Calculated properties

r²SCAN+rVV10 gives InSb2Tb (P3m1) a volume of 32.8 Å³ per atom.
r²SCAN+rVV10 predicts that Hg4Po3Te (P-43m) has a density of 8.69 g/cm³, an energy above competing phases of 21 meV/atom, a cohesive energy of 1.66 eV/atom and a states at Fermi level of 0.01 per eV per atom.
r²SCAN predicts that C2Cr2Mn5Ti10 (I4/mmm) has a shear modulus of 69 GPa and a Young's modulus of 171 GPa.
r²SCAN gives NbO4Si (I4_1/amd) a volume of 10.7 Å³ per atom.